Computed values

Within DD-PBE0 on HSE06 geometries, a Cl–Sc defect pair (Cl(O)–Sc(Zr)) in monoclinic ZrO₂ (P2₁/c, #14) (charge +1, spin 1/2, on the O site with 3 Zr at a mean 2.09 Å, about C1 symmetry) (remark: this charge is never the stable one) is found to have a total net spin on chlorine atoms of 0.12 electrons, a total net spin on oxygen atoms of 0.89 electrons, a total net spin on scandium atoms of -0.01 electrons and a total net spin on zirconium atoms of -0.01 electrons.